Computed values

| Formula | Functional | Remark | Result |
|---|---|---|---|
| the reaction WI3* → WI2* + I* on Si-terminated tetragonal WSi2(112) | harmonic transition-state theory on optB88-vdW//rev-vdW-DF2 | the same calculation in rev-vdW-DF2 missed its lab check on barriers | log10(k_f/s⁻¹) at 200 °C 11.8; log10(k_f/s⁻¹) at 300 °C 11.9; log10(k_f/s⁻¹) at 400 °C 11.9; log10 of the backward rate constant in site⁻¹ s⁻¹ at 300 °C and unit coverages 10.1 |
| SiCl2I2(ads) → SiClI2(ads) + Cl(ads) on Ni-terminated δ-Ni2Si(100) (axes b < a < c) | harmonic transition-state theory on RPBE//rev-vdW-DF2 | a bond is so stretched that an adsorbate may be little more than its pieces; the saddle is mainly another motion than the bond's breaking | log10 of the backward rate constant in site⁻¹ s⁻¹ at 300 °C and unit coverages -1.6 |